First-principles data

| Crystal | Space group | Theory | Result |
|---|---|---|---|
| RuP₃O₉ | C2/c | r2SCAN | shear modulus 43.0 GPa; Young's modulus 108 GPa; Poisson ratio 0.25; density 3.46 g/cm³; hydrostatic bulk modulus 70.3 GPa; universal anisotropy index 0.88 |
| Pt5In | C2/m | r2SCAN | interband ε2 (3 eV) 10; interband ε2 (5 eV) 5.7 |
| RuIr₂Cu | P4/mmm | r2SCAN | nearest neighbours (Ir–Cu) 2.64 Å; nearest neighbours (Ru–Ir) 2.66 Å |
| BaRuAuP | P4/nmm | r2SCAN | resistivity times mean free path along worst axis 61.9 ×10⁻¹⁶ Ω m² |